Calculated properties

Within DFT-r2SCAN, ScZr4Cu (P4/mmm) is found to have a bulk modulus B of 83.7 GPa.

Ac₃Al₄Sn₂ (C2/m, No. 12) was studied in DFT-r2SCAN, where its 400–700 nm absorption cross section per volume of a sphere in water in the small-particle limit equals 15 μm²/μm³ and its 700–1350 nm absorption cross section per volume of a sphere in water in the small-particle limit equals 4.1 μm²/μm³.